Relaxed structures from a DFT study of the aqueous cleavage of the Si-O bond of Si(OH)3-OSi(OH)3 (a cluster model of SiO2) by H3PO4; 6 further explicit waters

They can include metastable forms and fragments. Learned potentials proposed many of the starting structures.

The reactants' complex (21 H, 17 O, 1 P and 2 Si atoms, singlet), relaxed in B3LYP-D4 in a continuum of water:
41
pbc="F F F"
O 0.972 1.21 4.475
Si 0.853 0.793 2.899
O 1.134 -0.814 2.838
O 1.98 1.619 2.065
O -0.635 1.116 2.325
Si -1.824 1.083 1.224
O -1.454 2.184 0.07
O -1.998 -0.401 0.565
O -3.165 1.47 2.075
O 0.722 -0.851 -3.618
P 0.331 -1.249 -2.134
O 0.569 -2.73 -1.992
O -1.066 -0.757 -1.824
O 1.385 -0.526 -1.178
O -1.974 1.65 -2.486
O 0.943 -3.59 0.333
O 0.212 1.671 -4.183
O -0.818 -2.447 1.903
O 1.214 2.013 -0.524
O 2.768 -1.867 0.858
H 0.99 2.15 4.707
H 0.392 -1.432 2.614
H -2.869 1.651 -2.859
H -1.789 2.062 -0.862
H -1.621 -0.566 -0.358
H -4.02 1.468 1.62
H -1.368 -1.773 1.425
H 0.738 -3.279 -0.651
H 0.548 0.117 -3.85
H -0.585 1.841 -3.629
H -1.728 0.694 -2.346
H 1.812 1.797 1.107
H 1.749 -3.006 0.598
H 1.274 0.459 -1.014
H 0.899 2.258 -3.832
H -1.422 -2.951 2.47
H 0.19 -3.245 0.913
H 1.588 2.691 -1.107
H 0.264 2.244 -0.389
H 2.347 -1.445 1.641
H 2.461 -1.313 0.108

The products' complex (21 H, 17 O, 1 P and 2 Si atoms, singlet), relaxed in B3LYP-D4 in a continuum of water:
41
pbc="F F F"
O 1.348 -0.364 4.601
Si 1.285 0.054 3.025
O 2.701 0.723 2.592
O 0.019 1.108 2.884
O 0.879 -1.226 2.103
Si -1.899 0.43 -0.32
O -2.772 -0.453 0.714
O -2.901 1.224 -1.348
O -0.951 1.527 0.425
O 0.911 -0.607 -2.937
P 0.381 -1.205 -1.662
O 0.001 -2.703 -1.97
O -1.018 -0.516 -1.324
O 1.286 -1.103 -0.457
O -1.89 2.163 -3.752
O -0.984 -4.146 -0.048
O 0.636 1.876 -3.286
O -1.528 -2.424 1.998
O 2.987 0.921 -0.079
O 1.12 2.748 -0.944
H 2.107 -0.87 4.926
H 2.892 0.838 1.622
H -2.327 1.869 -2.92
H -2.35 -1.194 1.233
H -3.551 1.843 -0.982
H -0.635 1.376 1.354
H -1.878 -2.731 2.848
H -0.357 -3.248 -1.191
H 0.757 0.849 -3.175
H -0.354 2.032 -3.485
H -2.164 3.084 -3.878
H 0.042 1.942 3.379
H -0.349 -4.807 0.267
H 1.018 -1.198 1.105
H 0.833 2.278 -2.35
H -0.642 -2.02 2.186
H -1.193 -3.586 0.741
H 3.858 0.796 -0.484
H 2.439 0.131 -0.336
H 1.883 2.193 -0.651
H 0.361 2.395 -0.423

An intermediate (21 H, 17 O, 1 P and 2 Si atoms, singlet), relaxed in B3LYP-D4 in a continuum of water:
41
pbc="F F F"
O 1.608 -1.168 1.209
Si 0.07 -1.74 1.195
O -0.968 -0.668 1.855
O -0.012 -3.031 2.205
O -0.382 -2.161 -0.303
Si -0.676 -1.532 -1.813
O -2.091 -0.663 -2.098
O -1.37 -2.967 -2.464
O 0.648 -1.517 -2.882
O 2.152 1.407 -1.251
P 0.664 1.343 -1.806
O 0.017 2.66 -1.543
O 0.768 1.113 -3.376
O 0.001 0.11 -1.196
O 2.884 -1.148 -1.217
O -1.569 2.877 0.45
O -0.117 2.81 2.489
O -2.753 0.565 0.236
O -1.13 0.85 4.123
O 2.136 1.554 1.643
H -1.038 0.189 3.397
H -1.63 -0.213 1.274
H 0.712 -3.674 2.179
H -2.801 -1.221 -2.449
H -0.921 -3.785 -2.213
H 0.625 -2.242 -3.525
H 2.116 -1.206 0.362
H -0.929 2.837 -0.348
H 0.849 0.143 -3.559
H 2.276 -1.476 -1.917
H 3.759 -1.521 -1.401
H -0.973 2.841 1.326
H -2.098 2.016 0.399
H 0.729 2.377 2.192
H 2.59 0.506 -1.238
H -2.615 0.171 -0.665
H -3.693 0.459 0.449
H 1.928 0.594 1.628
H -0.502 0.57 4.806
H -0.497 2.177 3.149
H 2.234 1.763 0.695

An intermediate (21 H, 17 O, 1 P and 2 Si atoms, singlet), relaxed in B3LYP-D4 in a continuum of water:
41
pbc="F F F"
O -0.071 1.319 3.36
Si 0.891 0.222 2.632
O 0.885 -1.143 3.513
O 2.403 0.779 2.454
O 0.258 -0.122 1.126
Si -1.307 0.533 0.19
O -0.659 2.038 0.526
O -2.65 1.218 -0.64
O -2.169 -0.325 1.332
O 0.824 -0.684 -3.033
P 0.38 -1.256 -1.719
O -0.296 -2.654 -1.983
O -0.772 -0.338 -1.132
O 1.44 -1.392 -0.632
O -1.765 2.55 -2.867
O -0.691 -4.079 0.165
O 0.71 1.868 -3.113
O -1.171 -2.591 2.443
O 3.326 0.48 -0.069
O 1.696 2.551 -0.87
H -0.303 2.1 2.83
H 0.155 -1.773 3.286
H -2.311 2.283 -3.622
H -1.234 2.776 0.27
H -3.287 0.585 -1.003
H -3.13 -0.216 1.289
H -1.642 -1.804 2.069
H -0.456 -3.201 -1.141
H 0.759 0.84 -3.127
H -0.281 2.125 -3.05
H -2.144 2.075 -2.082
H 2.85 0.667 1.575
H 0.097 -4.616 0.342
H 0.842 -0.718 0.49
H 1.146 2.163 -2.215
H -1.808 -3.027 3.029
H -0.84 -3.557 0.993
H 4.248 0.322 -0.321
H 2.796 -0.277 -0.419
H 2.354 1.867 -0.604
H 0.926 2.411 -0.273

The reactants' complex (21 H, 17 O, 1 P and 2 Si atoms, singlet), relaxed in B3LYP-D4 in a continuum of water:
41
pbc="F F F"
O 0.926 1.861 3.978
Si 0.871 1.083 2.537
O 0.809 -0.544 2.722
O 2.276 1.507 1.842
O -0.425 1.58 1.704
Si -1.831 1.645 0.908
O -2.904 2.133 2.049
O -1.714 2.716 -0.31
O -2.304 0.172 0.367
O 0.634 -0.503 -3.515
P 0.038 -0.853 -2.109
O 0.512 -2.32 -1.921
O -1.446 -0.644 -2.023
O 0.698 0.056 -1.014
O -2.242 1.832 -2.804
O 0.4 -3.352 0.363
O -0.042 1.817 -4.433
O -1.358 -1.881 1.886
O 3.109 -0.232 -0.122
O 2.611 -2.252 1.583
H 0.123 1.884 4.52
H -0.024 -1.036 2.488
H -3.145 1.903 -3.148
H -3.827 2.254 1.782
H -1.954 2.445 -1.233
H -1.997 -0.138 -0.531
H -1.838 -1.198 1.355
H 0.436 -2.737 -0.96
H 0.396 0.422 -3.882
H -0.863 1.988 -3.91
H -2.092 0.873 -2.609
H 2.636 0.956 1.108
H 1.244 -3.093 0.804
H 1.671 -0.091 -0.788
H 0.582 2.512 -4.172
H -2 -2.246 2.513
H -0.299 -2.901 0.896
H 3.128 -1.062 0.419
H 3.914 -0.212 -0.661
H 2.061 -1.652 2.144
H 3.233 -2.694 2.18
